DFT results

PBE0 predicts that Ba4TiIr2O12 [R-3m, rhombohedral] has an atomic volume of 13.6 Å³ per atom.